compound & space group & method & B$_{0}$ [GPa] \\
\hline
Heusler AlRu$_{2}$Ti & Fm$\bar{3}$m, no. 225 & HSE06 & 235 \\
Al$_{4}$Ni$_{3}$Rh & P4/mmm, no. 123 & PBEsol & 182 \\